Crystal & Space group & Method & Remark & Result \\
\hline
tetragonal YZrGe & I4/mmm, #139 & vdW-DF3-opt2 & doubtful: it includes the strain energy of another functional's geometry & formation energy from the elements -0.76 eV/atom \\
Rb3SbO4 & Imm2 & r²SCAN & - & conduction-band effective mass 0.46 m₀ \\
CdAg3 & Pm-3m & LDA & - & electronic density of states near the Fermi level (within about 0.2 eV) 0.273 states/eV per atom; mean Fermi speed 12.59 10⁵ m/s \\
Ti3NbCN3 & Amm2 & PBEsol & - & formation energy from the elements -1.54 eV/atom \\